First-principles data

When BaOsO4I (C2/m) is calculated with HSE06, the sizes of the largest moments within atomic spheres (Os) is 0.31 μB and the sizes of the largest moments within atomic spheres (O) is 0.18 μB. When Al₃ZnNb₂ (P6₃/mmc, #194) is calculated with r2SCAN, the elastic constant (C11) is 304 GPa, the elastic constant (C12) is 70.9 GPa, the elastic constant (C13) is 80.5 GPa, the elastic constant (C33) is 313 GPa and the elastic constant (C44) is 106 GPa. When Sm₃CeLi₄S₈ (R3̄m, #166) is calculated with r2SCAN, the electron effective mass is 0.56 m_e. We ran r2SCAN on PdTi₂N (P6₃/mmc, #194) and found that its permittivity at 633 nm (ε1) is -5.8 and its permittivity at 633 nm (ε2) is 19.